Computed values

Crystal, Theory, Remark, Reaction energy (each species adsorbed separately) [eV]
the reaction CH3C(CH2)CHC(CH3)CH2O* + O* → CH3C(CH)CHC(CH3)CH2O* + OH* on Ru(0001), RPBE//rev-vdW-DF2, not checked against measurements, 0.13
the reaction cyclo[C(CC)CHCHCHCH]* → CHCHCHCHCCC* on Mo(110), RPBE//rev-vdW-DF2, not checked against measurements, -0.11